DFT results

Calculations on Cu4In2Al2S6TeSe (P1) with r²SCAN yield a volume of 21.1 Å³/atom.